Calculated properties

Nb₅W₃(110) surface (P4/mmm), 6.8 Å thick film | rev-vdW-DF2 | WF 4.79 eV